Computed values

transition-state theory on HSE06-D3(BJ)//r2SCAN+rVV10 predicts that Mo(CO)6 adsorbed on a full inhibitor layer of (dimethylamino)dimethyl(octyl)silane (bound by SiMe2(nOct)(NMe2) + H* → SiC10H23* + C2H7N; 2.8 per nm²), less one molecule per cell, on amorphous SiO₂ with 4.1 OH/nm² (1.45 nm² cell, gas at 10 Pa) (remark: not checked against measurements; a better pose may have been missed; one patch of a glass that a learned potential made; the reference layer relaxed to a lower form; the slab has a lower form; with estimated vibrations) has a log10 of the fractional coverage of physisorbed or chemisorbed intact molecules in equilibrium with the gas at 250 °C, not counting reactions of -8.0.
transition-state theory on optB88-vdW//r2SCAN+rVV10 gives bis(ethylcyclopentadienyl)ruthenium adsorbed on a full inhibitor layer of aniline (bound by aniline → aniline*; 3.3 per nm²), less one molecule per cell, on F-terminated amorphous HfO₂ (6.7 F nm⁻²) (1.19 nm² cell) (remark: not checked against measurements; one patch of a glass that a learned potential made; the slab has a lower form; with estimated vibrations) an activation energy for molecular desorption from the Arrhenius equation at 250 °C of 1.25 eV, a 150 °C rate constant for desorption as the intact molecule, as log10(k/s⁻¹) of 3.3, a 250 °C rate constant for desorption as the intact molecule, as log10(k/s⁻¹) of 6.2 and a 350 °C rate constant for desorption as the intact molecule, as log10(k/s⁻¹) of 8.1.